tetragonal CaMg6NiO8 (space group P4/mmm, No. 123) was studied in r2SCAN+U, where its mean atoms-in-molecules (AIM) charge on Ca equals 1.47 e, its mean atoms-in-molecules (AIM) charge on Mg equals 1.75 e, its mean atoms-in-molecules (AIM) charge on Ni equals 1.24 e and its mean atoms-in-molecules (AIM) charge on O equals -1.65 e. monoclinic Rb5TlI6 (space group C2/m, No. 12) was studied in r2SCAN+rVV10, where its mean atoms-in-molecules (AIM) charge on Rb equals 0.82 e, its mean atoms-in-molecules (AIM) charge on Tl equals 0.61 e and its mean atoms-in-molecules (AIM) charge on I equals -0.79 e. hexagonal SrAuSb (space group P-6m2, No. 187) was studied in r2SCAN+rVV10, where its mean atoms-in-molecules (AIM) charge on Sr equals 1.46 e, its mean atoms-in-molecules (AIM) charge on Au equals -0.94 e and its mean atoms-in-molecules (AIM) charge on Sb equals -0.52 e. Within r2SCAN, La3ThN4 (space group Cmmm) is found to have a mean atoms-in-molecules (AIM) charge on La of 1.72 e, a mean atoms-in-molecules (AIM) charge on Th of 2.24 e and a mean atoms-in-molecules (AIM) charge on N of -1.85 e. monoclinic Li3BaP2 (space group C2/m, No. 12) was studied in r2SCAN, where its mean atoms-in-molecules (AIM) charge on Li equals 0.86 e, its mean atoms-in-molecules (AIM) charge on Ba equals 1.27 e and its mean atoms-in-molecules (AIM) charge on P equals -1.92 e. Within r2SCAN, tetragonal V4W3Mo4 (space group I4/mmm, No. 139) is found to have a mean atoms-in-molecules (AIM) charge on V of 0.58 e, a mean atoms-in-molecules (AIM) charge on W of -0.34 e and a mean atoms-in-molecules (AIM) charge on Mo of -0.32 e. Within r2SCAN, tetragonal BaPtGe2Si (space group I4mm, No. 107) is found to have a mean atoms-in-molecules (AIM) charge on Ba of 1.26 e, a mean atoms-in-molecules (AIM) charge on Pt of -1.19 e, a mean atoms-in-molecules (AIM) charge on Ge of -0.01 e and a mean atoms-in-molecules (AIM) charge on Si of -0.05 e. Within r2SCAN+rVV10, monoclinic HgB2F6 (space group C2/c, No. 15) is found to have a mean atoms-in-molecules (AIM) charge on Hg of 0.06 e, a mean atoms-in-molecules (AIM) charge on B of 2.51 e and a mean atoms-in-molecules (AIM) charge on F of -0.85 e. Within r2SCAN+rVV10, monoclinic FrCuSb2S4 (space group C2/c, No. 15) is found to have a mean atoms-in-molecules (AIM) charge on Fr of 0.83 e, a mean atoms-in-molecules (AIM) charge on Cu of 0.52 e, a mean atoms-in-molecules (AIM) charge on Sb of 1.15 e and a mean atoms-in-molecules (AIM) charge on S of -0.91 e. Within r2SCAN, orthorhombic La2Al2Si (space group Cmcm, No. 63) is found to have a mean atoms-in-molecules (AIM) charge on La of 1.28 e, a mean atoms-in-molecules (AIM) charge on Al of -0.18 e and a mean atoms-in-molecules (AIM) charge on Si of -2.20 e. Within r2SCAN+U, BaFe2F8 (space group C2) is found to have a mean atoms-in-molecules (AIM) charge on Ba of 1.78 e, a mean atoms-in-molecules (AIM) charge on Fe of 2.15 e and a mean atoms-in-molecules (AIM) charge on F of -0.76 e. orthorhombic Ag3Cl3F (space group Cmcm, No. 63) was studied in r2SCAN+rVV10, where its mean atoms-in-molecules (AIM) charge on Ag equals 0.76 e, its mean atoms-in-molecules (AIM) charge on Cl equals -0.53 e and its mean atoms-in-molecules (AIM) charge on F equals -0.71 e. Within r2SCAN+U+rVV10, triclinic C5H16N2O10Te2V2 (space group P-1, No. 2) is found to have a mean atoms-in-molecules (AIM) charge on N of -1.16 e, a mean atoms-in-molecules (AIM) charge on H of 0.21 e, a mean atoms-in-molecules (AIM) charge on V of 2.27 e, a mean atoms-in-molecules (AIM) charge on C of 0.13 e, a mean atoms-in-molecules (AIM) charge on O of -1.11 e and a mean atoms-in-molecules (AIM) charge on Te of 2.45 e. Within r2SCAN, monoclinic Sc6BiP2Se3 (space group C2/m, No. 12) is found to have a mean atoms-in-molecules (AIM) charge on Sc of 1.63 e, a mean atoms-in-molecules (AIM) charge on Bi of -1.47 e, a mean atoms-in-molecules (AIM) charge on P of -1.98 e and a mean atoms-in-molecules (AIM) charge on Se of -1.45 e. Within r2SCAN, trigonal Zr2CoCuGe2 (space group P3m1, No. 156) is found to have a mean atoms-in-molecules (AIM) charge on Zr of 1.55 e, a mean atoms-in-molecules (AIM) charge on Co of -0.74 e, a mean atoms-in-molecules (AIM) charge on Cu of -0.52 e and a mean atoms-in-molecules (AIM) charge on Ge of -0.92 e. BaTeF6 (space group P21/c) was studied in r2SCAN, where its mean atoms-in-molecules (AIM) charge on Ba equals 1.76 e, its mean atoms-in-molecules (AIM) charge on Te equals 2.79 e and its mean atoms-in-molecules (AIM) charge on F equals -0.76 e. monoclinic Rb3MnNp2Te6 (space group C2/m, No. 12) was studied in r2SCAN+rVV10, where its mean atoms-in-molecules (AIM) charge on Rb equals 0.77 e, its mean atoms-in-molecules (AIM) charge on Mn equals 1.06 e, its mean atoms-in-molecules (AIM) charge on Np equals 1.69 e and its mean atoms-in-molecules (AIM) charge on Te equals -1.13 e. Within r2SCAN, hexagonal TbPdZn (space group P-62m, No. 189) is found to have a mean atoms-in-molecules (AIM) charge on Tb of 1.54 e, a mean atoms-in-molecules (AIM) charge on Pd of -1.35 e and a mean atoms-in-molecules (AIM) charge on Zn of -0.19 e. Within r2SCAN+rVV10, La6NTe5 (space group C2/m) is found to have a mean atoms-in-molecules (AIM) charge on La of 1.47 e, a mean atoms-in-molecules (AIM) charge on N of -1.94 e and a mean atoms-in-molecules (AIM) charge on Te of -1.38 e. orthorhombic YSeS (space group Immm, No. 71) was studied in r2SCAN, where its mean atoms-in-molecules (AIM) charge on Y equals 2.00 e, its mean atoms-in-molecules (AIM) charge on Se equals -0.68 e and its mean atoms-in-molecules (AIM) charge on S equals -1.32 e. trigonal YTiNbO6 (space group P-31c, No. 163) was studied in r2SCAN, where its mean atoms-in-molecules (AIM) charge on Y equals 2.35 e, its mean atoms-in-molecules (AIM) charge on Ti equals 2.35 e, its mean atoms-in-molecules (AIM) charge on Nb equals 2.87 e and its mean atoms-in-molecules (AIM) charge on O equals -1.26 e. rhombohedral Mg2CoCr3S8 (space group R-3m, No. 166) was studied in r2SCAN, where its mean atoms-in-molecules (AIM) charge on Mg equals 1.67 e, its mean atoms-in-molecules (AIM) charge on Co equals 0.89 e, its mean atoms-in-molecules (AIM) charge on Cr equals 1.43 e and its mean atoms-in-molecules (AIM) charge on S equals -1.07 e. Within r2SCAN, cubic Cs2Ba2(CO3)3 (space group I2_13, No. 199) is found to have a mean atoms-in-molecules (AIM) charge on Cs of 0.89 e, a mean atoms-in-molecules (AIM) charge on Ba of 1.68 e, a mean atoms-in-molecules (AIM) charge on C of 2.31 e and a mean atoms-in-molecules (AIM) charge on O of -1.34 e. Within r2SCAN, orthorhombic La2Ga3Sn3 (space group Pmmm, No. 47) is found to have a mean atoms-in-molecules (AIM) charge on La of 1.31 e, a mean atoms-in-molecules (AIM) charge on Ga of -0.38 e and a mean atoms-in-molecules (AIM) charge on Sn of -0.50 e. monoclinic Cs3CuCd2F9 (space group C2/m, No. 12) was studied in r2SCAN+U, where its mean atoms-in-molecules (AIM) charge on Cs equals 0.92 e, its mean atoms-in-molecules (AIM) charge on Cu equals 1.44 e, its mean atoms-in-molecules (AIM) charge on Cd equals 1.49 e and its mean atoms-in-molecules (AIM) charge on F equals -0.80 e. triclinic C12H11BrN2O2S (space group P-1, No. 2) was studied in r2SCAN+rVV10, where its mean atoms-in-molecules (AIM) charge on C equals 0.21 e, its mean atoms-in-molecules (AIM) charge on H equals 0.26 e, its mean atoms-in-molecules (AIM) charge on O equals -1.23 e, its mean atoms-in-molecules (AIM) charge on N equals -1.35 e, its mean atoms-in-molecules (AIM) charge on S equals 0.46 e and its mean atoms-in-molecules (AIM) charge on Br equals -0.73 e. Within r2SCAN+U, orthorhombic Cr2ZrSbO8 (space group Cmmm, No. 65) is found to have a mean atoms-in-molecules (AIM) charge on Cr of 2.02 e, a mean atoms-in-molecules (AIM) charge on Zr of 2.72 e, a mean atoms-in-molecules (AIM) charge on Sb of 3.10 e and a mean atoms-in-molecules (AIM) charge on O of -1.23 e. C8H13ClN4O3 (space group C2) was studied in r2SCAN+rVV10, where its mean atoms-in-molecules (AIM) charge on C equals 0.75 e, its mean atoms-in-molecules (AIM) charge on H equals 0.29 e, its mean atoms-in-molecules (AIM) charge on O equals -1.28 e, its mean atoms-in-molecules (AIM) charge on N equals -1.30 e and its mean atoms-in-molecules (AIM) charge on Cl equals -0.76 e. La2FeGe2 (space group C2/m) was studied in r2SCAN, where its mean atoms-in-molecules (AIM) charge on La equals 1.29 e, its mean atoms-in-molecules (AIM) charge on Fe equals 0.01 e and its mean atoms-in-molecules (AIM) charge on Ge equals -1.30 e. Within r2SCAN+rVV10, triclinic C4H11B10ClNO3Re (space group P1, No. 1) is found to have a mean atoms-in-molecules (AIM) charge on N of 0.06 e, a mean atoms-in-molecules (AIM) charge on H of -0.47 e, a mean atoms-in-molecules (AIM) charge on Re of 1.47 e, a mean atoms-in-molecules (AIM) charge on B of 0.89 e, a mean atoms-in-molecules (AIM) charge on C of -0.47 e and a mean atoms-in-molecules (AIM) charge on O of -0.88 e. Within r2SCAN, Sc6Co2Ag (space group Immm) is found to have a mean atoms-in-molecules (AIM) charge on Sc of 1.17 e, a mean atoms-in-molecules (AIM) charge on Co of -2.31 e and a mean atoms-in-molecules (AIM) charge on Ag of -2.40 e. Within r2SCAN, monoclinic TiCu2Au2 (space group C2/m, No. 12) is found to have a mean atoms-in-molecules (AIM) charge on Ti of 1.52 e, a mean atoms-in-molecules (AIM) charge on Cu of 0.00 e and a mean atoms-in-molecules (AIM) charge on Au of -0.77 e.